Calculated properties

r²SCAN+U predicts that Ga2CoTeO8 [No. 65] has an enthalpy of formation of -1.51 eV per atom.
DFT (r2SCAN) predicts that Ag2Sr2TeSF2 [No. 99] has an enthalpy of formation of -2.20 eV per atom.